Simulation summary

C (Fd-3m), interstitial Ni; HSE (remark: a lower state may be missing; less sure for a partly filled d or f shell; the host's gap may be too narrow; this method missed its lab check); E(1+/0) - E_VBM 0.57 eV; E_CBM - E(1+/0) 4.73 eV
4H-silicon carbide, platinum interstitial defect, μ_tot(q = -1) = 1 μB, μ_tot(q = -2) = 0 μB; HISS (remark: this method missed its lab check); E(1-/2-) - E_VBM 3.41 eV; E_CBM - E(1-/2-) 0.27 eV
alpha-germanium, magnesium substitutional; r2SCAN with HSE06 band edges (remark: an unsure finite-size correction; spin-orbit coupling matters here, and is left out; may be too deep; a charge may not be stable; only probably shallow; this method missed its lab check); E(0/1-) - E_VBM 0.14 eV; E_CBM - E(0/1-) 0.62 eV; vs expt.: Ge (Fd-3m): defect level above the valence band = 35.83 meV (for Mg, neutral acceptor, ground state, derived from excitation line positions, infrared excitation spectrum)
silicon carbodiimide nitride (Si₂CN₄) (Aea2, #41), substitutional hydrogen on the nitrogen site, Wyckoff 8b site, 1-fold coordinated by C, mean neighbour distance 1.21 Å; DD-RSH-CAM (remark: the carriers may be the host's own; a charge may not be stable); E(0/2-) - E_VBM 5.81 eV; E_CBM - E(0/2-) 1.66 eV
alpha-quartz silica, substitutional platinum on the silicon site, μ_tot(q = +1) = 1 μB, μ_tot(q = 0) = 2 μB; DD-r2SCAN (remark: the spin is unsure); E(1+/0) - E_VBM 2.61 eV; E_CBM - E(1+/0) 7.97 eV
Pd on Pt's site in free-standing monolayer 1T-PtSe2; dielectric-dependent range-separated hybrid r2SCAN (remark: such values missed their lab check); E(0/1-) - E_VBM 2.17 eV; E_CBM - E(0/1-) 0.30 eV; charge-state transition energy E(0/-1) on the absolute vacuum scale -4.27 eV
tetragonal lead titanate, tungsten interstitial defect; DD-RSH-CAM (remark: a lower state may be missing; spin-orbit coupling matters here, and is left out; less sure for a partly filled d or f shell; an unsure finite-size correction; the guest may have taken a host atom's site; this method missed its lab check); E(6+/5+) - E_VBM 1.87 eV; E_CBM - E(6+/5+) 2.01 eV
IGZO (InGaZnO₄) (P2/m, #10), pair made of substitutional lithium on the zinc site and an oxygen-site vacancy, ordered cation arrangement, at the O site with 3 In and 1 Zn nearest neighbours, mean distance 2.12 Å, net magnetization 0 μB in charge state +1 and 1 μB in charge state 0, metastable structure in charge state +1; HSE (remark: one charge is never the lowest (negative U)); E(1+/0) - E_VBM 2.87 eV; E_CBM - E(1+/0) 0.15 eV
α-alumina, nickel interstitial defect; DD-RSH-CAM (remark: a lower state may be missing; less sure for a partly filled d or f shell; the host's gap may be too wide; this method missed its lab check); E(3+/2+) - E_VBM 0.82 eV; E_CBM - E(3+/2+) 9.16 eV; E(2+/1+) - E_VBM 6.75 eV; E_CBM - E(2+/1+) 3.23 eV; E(1+/2-) - E_VBM 8.87 eV; E_CBM - E(1+/2-) 1.11 eV
V_Se in free-standing single-layer SnSe, puckered structure; rev-vdW-DF2 (remark: an unsure charge correction; such values missed their lab check); E(0/2-) - E_VBM 1.02 eV; E_CBM - E(0/2-) -0.01 eV; charge-state transition energy E(0/-2) on the absolute vacuum scale -3.51 eV
Al on Sn's site in free-standing monolayer 1T-SnS2; HSE (remark: such values missed their lab check); E(1+/1-) - E_VBM 1.05 eV; E_CBM - E(1+/1-) 1.48 eV; charge-state transition energy E(+1/-1) on the absolute vacuum scale -6.40 eV
monoclinic arsenic triselenide (P2₁/c, #14), substitutional copper on the arsenic site, 4e Wyckoff site, 3 Se neighbours, mean distance 2.43 Å; r2SCAN+rVV10 with HSE06 band edges (remark: less sure for a partly filled d or f shell; may be too deep; this method missed its lab check); E(2+/0) - E_VBM 0.40 eV; E_CBM - E(2+/0) 1.60 eV
GaAl7N8 (Cm), interstitial Ru, an ordered alloy; r2SCAN with HSE06 band edges (remark: a lower state may be missing; less sure for a partly filled d or f shell; an unsure finite-size correction; a charge may not be stable; the host's gap may be too narrow); E(2+/1+) - E_VBM 3.42 eV; E_CBM - E(2+/1+) 1.81 eV
Mg substituting for In in free-standing monolayer InSe; rev-vdW-DF2 (remark: such values missed their lab check); E(1+/0) - E_VBM 0.22 eV; E_CBM - E(1+/0) 1.24 eV; charge-state transition energy E(+1/0) on the absolute vacuum scale -5.93 eV; E(0/1-) - E_VBM 0.74 eV; E_CBM - E(0/1-) 0.73 eV; charge-state transition energy E(0/-1) on the absolute vacuum scale -5.42 eV
1T-hafnium disulfide (P-3m1, #164), substitutional aluminum on the hafnium site; HSE (remark: a lower state may be missing; not checked against measurements); E(1+/1-) - E_VBM 0.18 eV; E_CBM - E(1+/1-) 1.66 eV
diamond cubic Si (Fd-3m), C on Si's site next to In on Si's site, in its lowest form at each charge; r²SCAN (remark: one charge would lose its carrier to a band); E(0/1-) - E_VBM -0.02 eV; pressure derivative of the (0/-1) level position above the valence-band maximum -3 meV/GPa; pressure dependence of the (0/-1) level depth below E_C, d(E_C − E_T)/dP -15 meV/GPa
monoclinic hafnium oxide (P2₁/c, #14), substitutional lutetium on the hafnium site, μ_tot(q = 0) = 1 μB, μ_tot(q = -1) = 0 μB; DD-r2SCAN (remark: the same atoms are lower as another defect; the host itself traps this carrier about as well); E(0/1-) - E_VBM 0.99 eV; E_CBM - E(0/1-) 5.59 eV
wurtzite gallium nitride, interstitial nitrogen, μ_tot(q = 0) = 1 μB, μ_tot(q = -1) = 0 μB; r²SCAN (remark: this method missed its lab check); E(0/1-) - E_VBM 2.05 eV; E_CBM - E(0/1-) 0.31 eV
an extra Pb atom in amorphous SiO2, mean over cells' lowest sites; r2SCAN+rVV10 on r2SCAN geometries (remark: not checked against measurements; a learned potential made the glass); E(2+/1+) - E_VBM 2.62 eV; E(1+/0) - E_VBM 4.03 eV
HfSiO4 (I41/amd), P on Si's site, net spin 0 μB at charge +1 and 1 μB at charge 0; DD-r2SCAN (remark: one charge is never the lowest (negative U)); E(1+/0) - E_VBM 7.52 eV; E_CBM - E(1+/0) 1.07 eV
C_S substitutional impurity in free-standing monolayer GeS with a puckered honeycomb lattice; r2SCAN+rVV10 (remark: such values missed their lab check); E(1+/0) - E_VBM -0.32 eV; E_CBM - E(1+/0) 2.30 eV; charge-state transition energy E(+1/0) on the absolute vacuum scale -5.65 eV; E(0/1-) - E_VBM 1.23 eV; E_CBM - E(0/1-) 0.75 eV; charge-state transition energy E(0/-1) on the absolute vacuum scale -4.10 eV
AlAs₄In₃ (P-43m, #215), tantalum interstitial defect, ordered alloy; r2SCAN+rVV10 with HSE06 band edges (remark: a lower state may be missing; spin-orbit coupling matters here, and is left out; less sure for a partly filled d or f shell; an unsure finite-size correction; a charge may not be stable); E(4+/3+) - E_VBM 0.34 eV; E_CBM - E(4+/3+) 0.69 eV
Si2N2O (Cmc21), interstitial H next to interstitial H, in its lowest form at each charge; HSE (remark: the pair may not be bound; not checked against measurements); E(2+/0) - E_VBM 1.74 eV; pressure derivative of the (+2/0) level position above the valence-band maximum 31 meV/GPa; pressure dependence of the (+2/0) level depth below E_C, d(E_C − E_T)/dP 27 meV/GPa
N on O's site in amorphous In-Ga-Zn oxide (In:Ga:Zn = 5:1:6), mean over sites; HSE (remark: a learned potential made the glass; not checked against measurements, and a related check on crystals missed); E(1+/1-) - E_VBM 1.66 eV
AsIn₄P₃ (P-43m, #215), tantalum interstitial defect, ordered alloy; r2SCAN+rVV10 with HSE06 band edges (remark: a lower state may be missing; spin-orbit coupling matters here, and is left out; less sure for a partly filled d or f shell); E(2+/1+) - E_VBM 1.01 eV; E_CBM - E(2+/1+) 0.14 eV
HZO (HfZrO₄) (Cmmm, #65), sodium interstitial defect; r2SCAN with HSE06 band edges + a polaron self-interaction correction (remark: the carriers may be the host's own; a lower state may be missing; the host's gap may be too narrow; the carriers probably lie mostly on the host's atoms); E(1+/0) - E_VBM 4.73 eV; E_CBM - E(1+/0) 0.56 eV
2H-MoS2 (P63/mmc), Rh on Mo's site; r2SCAN+rVV10 with HSE06 band edges (remark: less sure for a partly filled d or f shell); E(1+/0) - E_VBM 0.36 eV; E_CBM - E(1+/0) 1.11 eV; E(0/1-) - E_VBM 0.79 eV; E_CBM - E(0/1-) 0.69 eV
Mo on B's site in free-standing monolayer h-BN; rev-vdW-DF2 (remark: the electrons may not be bound; such values missed their lab check); E(0/1-) - E_VBM 4.36 eV; charge-state transition energy E(0/-1) on the absolute vacuum scale -1.61 eV
nitrogen substituting for oxygen in amorphous indium zinc oxide with In:Zn = 1:2, in place of an O atom that was bonded to two Zn (1.95, 2.03 Å) and two In (2.12, 2.51 Å); HSE (remark: a learned potential made the glass; not checked against measurements, and a related check on crystals missed; one site in one model; includes a lasting rearrangement of the glass); E(1+/1-) - E_VBM 1.75 eV
O interstitial in amorphous In-Ga-Zn-O (In:Ga:Zn = 5:1:3), site forming a peroxide in charge state 0, one O bonded to Zn (1.97 Å) and In (2.35 Å), the other to two In (2.11 and 2.16 Å); r²SCAN (remark: a learned potential made the glass; not checked against measurements, and a related check on crystals missed; one site in one model); E(0/2-) - E_VBM 0.46 eV
anatase (titanium dioxide), tungsten interstitial defect; r2SCAN with HSE06 band edges (remark: a lower state may be missing; spin-orbit coupling matters here, and is left out; less sure for a partly filled d or f shell; an unsure finite-size correction; a charge may not be stable; the host's gap is unsure); E(6+/5+) - E_VBM 2.49 eV; E_CBM - E(6+/5+) 1.14 eV; E(5+/4+) - E_VBM 2.54 eV; E_CBM - E(5+/4+) 1.09 eV
an adatom of Cu on free-standing monolayer 2H-WS2; dielectric-dependent range-separated hybrid r2SCAN (remark: a charge is only barely stable; such values missed their lab check); E(0/1-) - E_VBM 2.92 eV; E_CBM - E(0/1-) 0.01 eV; charge-state transition energy E(0/-1) on the absolute vacuum scale -3.51 eV